DFT results

compound; symmetry; method; heat of formation [eV per atom]
monoclinic C5H4N2O5Pb; #14; r²SCAN+rVV10; -0.73